Calculated properties

DFT-r2SCAN predicts that rutile-like CoC4N6 has a mean Bader basin volume (Co) of 9.0 Å³, a mean Bader basin volume (C) of 7.7 Å³ and a mean Bader basin volume (N) of 18.3 Å³.